DFT results

compound  system  method  remark  result
clean (111) face of In2O3 in the bixbyite structure  etch step *OH + *OH → *O + H2O(g) (H2O forming from OH and a neighbouring OH; once the site has reacted with 2 HBr), 1.78 nm² cell  r²SCAN+rVV10  the initial surface may have a lower form  highest occupied level of the slab relative to the vacuum level before reaction -6.45 eV; pre-reaction lowest unoccupied energy level of the slab with respect to vacuum -5.03 eV
acidic Cd–Te hydrolysis (cluster: Cd(OH)(H2O)2-TeH, model for: CdTe, etchant: aq. H3O⁺)  3 further explicit waters, etchant at 1 mol/L, hydrolysis  LC-ωPBE-D3(BJ)/SMD//B3LYP-D4  this method missed its lab check; the metal has fewer neighbors than in many solids, so may react far more easily than its film; the metal may hold too few waters; ωB97M-V's barriers on metals are below measured ones  ΔG‡ at 25 °C (maximum rise in G from the reactants or any prior minimum) 49.3 kJ mol⁻¹; lg(k/s⁻¹) per bond from Eyring theory at 25 °C and c(etchant) = 1 mol/L 4.2
the reactant complex of the gas-phase oxidative addition Ru(CH3)Cp(CO) + CH3CH2I → Ru(C2H5)(CH3)CpI(CO)  singlet  PBE0-D3(BJ)//ωB97X-D3(BJ)  not checked against measurements  enthalpy minus the summed enthalpies of the isolated reactants, all at 298 K -96.7 kJ mol⁻¹
amorphous SiO2 with 4.1 OH per nm²  band of the bend of OH bonded to Si (the higher in wavenumber of 2 such; one mode per cell) at the reacting site before the step O-H* + O-Ru(EtCp)* → (O)2Ru* + EtCpH (earlier: Ru(EtCp)(dmpd) binds at O-H and loses dmpd as Hdmpd; dmpd = 2,4-dimethylpentadienyl), 1.5 nm² cell  r²SCAN+rVV10  such values missed their lab check in r2SCAN+rVV10; one small patch, and a learned potential made the glass  ω_harm 1171 cm-1; harmonic wavenumber after deuteration (H → D) 852 cm-1
CO adsorbed on Rh(211) precovered with 5.6 C per nm²  1.07 nm² cell  optB88-vdW//rev-vdW-DF2  the same calculation in rev-vdW-DF2 missed its lab check on clean surfaces; the surface itself rearranges; the layer has a lower arrangement that the search missed  energy of adsorption (negative = exothermic) -2.10 eV; coverage-induced change in adsorption energy from the clean surface (positive if weaker) 0.01 eV
4H-SiC (11-20), clean  surface C atom (bonded to 3 Si, and to C of the adsorbate; level with the adsorbate-free surface's top heavy atom) beside reacted acetic acid (split into C2H3O2 (on C and Si) and H (on C)), coverage 0.93 per nm²  r²SCAN ΔSCF on r²SCAN+rVV10 geometries  other products may be lower  C 1s core ionization energy (relative to the vacuum level of the surface with no adsorbate, calibrated using one experimental peak) 289.04 eV; carbon 1s core-electron binding energy shift (ΔCEBE) from the same level in the substrate 1.24 eV; initial-state contribution to the C 1s core-level shift relative to the substrate peak 1.22 eV; C 1s core-level shift from the substrate line (final-state part only) 0.02 eV
decomposition of CHOH* to CH* + OH* on D0₂₃-structured (I4/mmm) ZrAl3(110) with Al termination  -  r²SCAN+rVV10//rev-vdW-DF2  not checked against measurements  ΔE_rxn (species adsorbed separately) -2.55 eV
SiO2/Si3N4  interstitial O (charge +1; spin moment 1 μB; 0.6 Å into the amorphous Si3N4 from the interface; nearest its centre are O at 0.0 Å, Si at 1.6 Å and Si at 1.6 Å) in a stack  PBEsol on HSE06 geometries  atoms' shifts narrowly missed their lab check; one small model of the interface  defect-induced initial-state O 1s CLS of a single atom at 3.7 Å from the centre of the defect 0.24 eV; defect-induced initial-state Si 2p CLS of a single atom at 3.9 Å from the centre of the defect 0.31 eV